tetragonal (P42/nmc) Hf$_{0.5}$Zr$_{0.5}$O$_2$:Ga with Ga at a cation-site fraction of 12.5% and compensating V_O at an O-site fraction of 3.12%, clamped to the polar phase's (001) plane at -2% biaxial strain, in its own lowest orientation, one quasi-random Hf14Zr14Ga4O62 cell | HSE06 on r2SCAN+rVV10 geometries (remark: the same calculation in r2SCAN+rVV10 missed its lab check; the tetragonal cell is distorted, and is tetragonal only on average) | energy relative to the polar o-phase (Pca2_1) film -38.3 meV per formula unit
antipolar orthorhombic (Pbca) Hf0.5Zr0.5O2 with Sr on 3.12% of the cation sites and compensating vacancies on 1.56% of the O sites, clamped to the polar phase's (111) plane at 0% biaxial strain, in its own lowest orientation, one quasi-random Zr16Hf15SrO63 cell | LDA (remark: not checked against measurements) | energy relative to the polar o-phase (Pca2_1) film -13.7 meV per formula unit
Sn-doped tetragonal Hf$_{0.5}$Zr$_{0.5}$O$_2$ (P42/nmc) with 6.25% of the cation sites substituted, clamped to the polar phase's (111) plane at 0% biaxial strain, in its own lowest orientation, one quasi-random Hf15Zr15Sn2O64 cell | HSE06 on r2SCAN+rVV10 geometries (remark: the same calculation in r2SCAN+rVV10 missed its lab check) | energy relative to the polar o-phase (Pca2_1) film 48.3 meV per formula unit
polar orthorhombic (Pca21) HfO$_2$ with Ce on 12.5% of the cation sites, clamped to the polar phase's (001) plane at 0% biaxial strain, in its own lowest orientation, one quasi-random Hf28Ce4O64 cell | r²SCAN (remark: not checked against measurements) | energy relative to the polar o-phase (Pca2_1) film 0.0 meV per formula unit
monoclinic Hf$_{0.5}$Zr$_{0.5}$O$_2$ (P21/c) alloyed with Y and Ta at 6.25% and 6.25% of the metal sites, respectively, clamped to the polar phase's (001) plane at -2% biaxial strain, in its own lowest orientation, one quasi-random Hf14Zr14Y2Ta2O64 cell | LDA (remark: not checked against measurements) | energy relative to the polar o-phase (Pca2_1) film -26.3 meV per formula unit
monoclinic P21/c ZrO$_2$, clamped to the polar phase's (011) plane at +2% biaxial strain, in its own lowest orientation | r²SCAN (remark: not checked against measurements) | energy relative to the polar o-phase (Pca2_1) film 23.7 meV per formula unit
monoclinic P21/c Hf$_{0.5}$Zr$_{0.5}$O$_2$ with 3.12% cation-site Ba doping and 1.56% of O sites vacant for charge compensation, clamped to the polar phase's (111) plane at +2% biaxial strain, in its own lowest orientation, one quasi-random Zr16Hf15BaO63 cell | r2SCAN+rVV10 (remark: not checked against measurements) | energy relative to the polar o-phase (Pca2_1) film -8.6 meV per formula unit
polar orthorhombic (Pca21) Hf0.5Zr0.5O2 with N on 3.12% of the anion sites and compensating vacancies on 1.56% of the O sites, clamped to the polar phase's (111) plane at -2% biaxial strain, in its own lowest orientation, one quasi-random Hf16Zr16O61N2 cell | LDA (remark: not checked against measurements) | energy relative to the polar o-phase (Pca2_1) film -0.2 meV per formula unit